Crystal	Symmetry	Theory	E_form [eV atom⁻¹]
BaGeP2	I-42d, tetragonal	r2SCAN	-0.7
Al3AsSb2	I-4m2, tetragonal	PET-OMAD-S (machine-learned potential)	-0.2
ScFe3	R-3m, rhombohedral	r2SCAN+rVV10	-0.1
Ba3Al2Ge2	Immm, orthorhombic	SevenNet-0 (machine-learned potential)	-0.5